First-principles data

BaFeRhAs2 (100) (No. 119), 4.0 Å film by r²SCAN+rVV10 → electron work function 4.42 eV
Pt2Al, (100)-oriented slab, about 11 Å thick, with Pd for the outermost Pt by r2SCAN → electron work function 4.38 eV
TiPtAu, (001)-oriented slab, about 8 Å thick (on the ordered crystal's own axes), with Zn for the outermost Au by r2SCAN → electron work function 4.46 eV
ThPtIn (10-10) (No. 189), 13.0 Å film by r²SCAN+SOC → electron work function 3.23 eV
Hf2CoSn (100) (No. 11), 16.3 Å film by r2SCAN → electron work function 4.31 eV
Zr4AlC2Sb (11-20) (No. 187), 8.3 Å film by PBEsol → electron work function 3.42 eV
Ca2YZn3 (P4/mmm), (110) surface, 5.0 Å film by LDA → electron work function 3.13 eV
La3Y2 (10-11) (No. 166), 9.3 Å film by r²SCAN+SOC → electron work function 3.07 eV
SrZnGa (100) (No. 44), 4.6 Å film by PBEsol → electron work function 3.03 eV
Li2Ta3N5 (001) (No. 12), 9.6 Å film by PBEsol → electron work function 3.21 eV
Fe5Pt (11-20) (No. 166), 5.8 Å film by r2SCAN (remark: not the ground state) → electron work function 4.29 eV
Co4GaSe8 (F-43m), (001) surface, 10.0 Å film by HSEsol → electron work function 5.83 eV
NbRu2NiAl2 (010) (No. 38), 8.4 Å film by r2SCAN → electron work function 4.67 eV
FeNiSe4 (No. 12), ultrathin sheet, 1 layer by rVV10 → electron work function 5.27 eV
TiV2Mn (100) (No. 71), 5.8 Å film by PBEsol → electron work function 3.70 eV
Ti5In2Sb (100) (No. 139), 10.4 Å film by r²SCAN+SOC → electron work function 4.13 eV
RhAsTe (010) (No. 14), 9.3 Å film by r2SCAN → electron work function 4.84 eV
PdNi4 (101) (No. 139), 10.1 Å film by HISS (remark: doubtful) → electron work function 4.26 eV
PtB (platinum monoboride) (No. 164), (11-20) surface, 9.2 Å film by MGGAC → electron work function 5.05 eV
Zr2C (R-3m), (11-20) surface, 5.0 Å film by MS0 → electron work function 3.08 eV
W3RuIr2 (101) (No. 123), 5.4 Å film by r²SCAN+SOC → electron work function 4.65 eV
V5Cu (010) (No. 65), 18.0 Å film by r²SCAN+rVV10 → electron work function 4.91 eV
CsRh2As2 (101) (No. 139), 3.8 Å film by r2SCAN → electron work function 3.91 eV
SrAgZnSi2 (100) (No. 119), 6.4 Å film by PBEsol → electron work function 3.85 eV
HfRh3Ge2 (10-10) (No. 194), 7.3 Å film by r2SCAN → electron work function 4.70 eV
ordered ScP0.5As0.5 (11-20) (No. 194), 9.4 Å film by r2SCAN → electron work function 4.29 eV
La4CoTe2 (I4/mmm), (100) surface, 7.3 Å film by r2SCAN → electron work function 2.65 eV
Ru4FeGa5 (110) (No. 123), 8.4 Å film by HSE06 (remark: doubtful) → electron work function 4.74 eV
CoCu3 (P-6m2), (11-20) surface, 6.2 Å film by PBEsol → electron work function 4.58 eV
Rh2Pt3 (101) (No. 139), 8.1 Å film by vdW-DF2 → electron work function 5.46 eV
Hf3VS4Se4 (Pm), sheet, 2 layers by r²SCAN+D3(BJ) → electron work function 5.99 eV
Hf3Ti2In, (010)-oriented slab, about 13 Å thick ({110} on the underlying tetragonal axes), with Zr for the outermost Ti by PBEsol → electron work function 4.23 eV